Calculated properties

According to r²SCAN+rVV10, wurtzite AlN alloyed with Mg and Ta at 25% and 12.5% of the cation sites, respectively ((0001) film at +2% biaxial strain, one quasi-random Al30Mg12Ta6N48 cell, uniform polarization reversal through the layered hexagonal structure) has a V‡ per cation site of 20.39 Å3, a lattice parameter ratio c/a of the transition-state structure of 1.332 and a calculated band gap (at the transition state) of 1.00 eV.
According to r²SCAN+rVV10, Ge-doped wurtzite Zn0.67Mg0.33O with Ge on 2.08% of cation sites and charge-compensating vacancies on 2.08% of cation sites (stress-free, one quasi-random Zn30Mg16GeO48 cell) has an average volume per cation of 23.47 Å3, a c/a ratio of 1.587 and an average internal parameter u of 0.3889.
At the r²SCAN+rVV10 level, antipolar orthorhombic (Pbca) HfO2 with Y on 12.5% of the cation sites and compensating vacancies on 3.12% of the O sites, with the dopants filling adjacent cation planes in turn, normal to the polar phase's a axis (stress-free, Hf28Y4O62 cell) shows an average volume per cation of 33.67 Å3.
According to r²SCAN+rVV10, sphalerite-type AlN with Zn and Mo occupying 12.5% and 4.17% of the cation sublattice, respectively (stress-free, one quasi-random Al40Zn6Mo2N48 cell) has an average volume per cation of 21.45 Å3.